First-principles data

MACE-MPA-0 (machine-learned potential) predicts that ordered Ta0.375Nb0.625N (P-6m2, #187) (P-6m2-type order, 19% pairs of dissimilar atoms) has a shear modulus (Hill average) of 174.4 GPa, a Young's modulus (Hill average) of 457.5 GPa, an energy relative to the P3m1 order of 1.479 meV/atom, a Poisson's ratio (Hill average) of 0.312, a longitudinal speed of sound in a polycrystal of 7.736 km/s and a transverse speed of sound in a polycrystal of 4.047 km/s. SevenNet-0+D3(BJ) (machine-learned potential) predicts that In2BiAs (P-4m2, #115) has a shear modulus (Hill average) of 8.99 GPa, a Young's modulus (Hill average) of 25.17 GPa, an elastic constant C11 of 53.64 GPa, an elastic constant C12 of 32.38 GPa, an elastic constant C13 of 37.15 GPa and an elastic constant C33 of 55.84 GPa. SevenNet-l3i5 (machine-learned potential) gives PtPd3Ge4 (Pm, #6) a shear modulus (Hill average) of 23.83 GPa, a Young's modulus (Hill average) of 66.87 GPa, a Poisson's ratio (Hill average) of 0.403, a longitudinal speed of sound in a polycrystal of 3.837 km/s, a transverse speed of sound in a polycrystal of 1.548 km/s and an elastic Debye temperature of 203.8 K. PBEsol predicts that Ca3In2As4 (C2/m, #12) has a shear modulus (Hill average) of 21.33 GPa, a Young's modulus (Hill average) of 55.38 GPa, a Poisson's ratio (Hill average) of 0.298, a longitudinal speed of sound in a polycrystal of 3.907 km/s, a transverse speed of sound in a polycrystal of 2.095 km/s and an elastic Debye temperature of 239.3 K.